Task: estimate the r2SCAN+rVV10//rev-vdW-DF2 result for the reaction Ru(dmpd)2* + O* → Ru(CH3C(CH2)CHC(CH2)CH2)(dmpd)* + OH* on Ru(10-15) (dmpd: 2,4-dimethylpentadienyl) (remark: the same calculation in rev-vdW-DF2 missed its lab check; a much lower path may exist).
Answer: ΔE‡ from the separately adsorbed reactants 2.24 eV

Q: What does optB88-vdW//rev-vdW-DF2 give for the reaction Ti(CH3CH(CH3)O)* + H* → Ti* + CH3CH(CH3)OH* on Si-terminated C49-TiSi2(021) (axes a < c < b) (remark: the same calculation in rev-vdW-DF2 missed its lab check; only an estimate, as no saddle converged)?
A: The ΔE‡ from the separately adsorbed reactants is 2.24 eV.